Calculated properties

freestanding HfO2 membrane with (101) faces and 8 cation layers, derived from the polar oIII polymorph (Pca2_1), polar c axis, Cl⁻ adsorption on the positive face and H⁺ adsorption on the negative face, 1 of each per 36 Å² surface cell | r2SCAN on r2SCAN+rVV10 geometries (remark: not checked against measurements; the bare film is only metastable) | HCl uptake energy of the bare film, normalised to the number of charge pairs placed on its faces (negative if favourable): -3.841 eV
free-standing (100) slab of tetragonal (P42/nmc) Hf0.5Zr0.5O2 with 8 cation layers, indexed with a = 3.6 Å, b = 3.6 Å, c = 5.2 Å, alternating Hf/Zr layers, coverage of 4 H2O per 37 Å² surface cell on each side | one-shot HSE06 on r2SCAN+rVV10 orbitals and geometries (remark: the same calculation in r2SCAN+rVV10 missed its lab check; the bare film is only metastable; it may have no barrier to the lower form; only metastable) | reaction energy per H2O taken up by the bare film (negative if exothermic): -1.116 eV
a free-standing (100) film of 6 cation layers cut from antipolar orthorhombic (Pbca) ZrO2, indexed on a 10.1 × 5.3 × 5.1 Å cell, with 1 HCl taken up on each face per 27 Å² cell | r2SCAN+rVV10 (remark: not checked against measurements; the bare film is only metastable) | reaction energy per HCl taken up by the bare film (negative if exothermic): -2.182 eV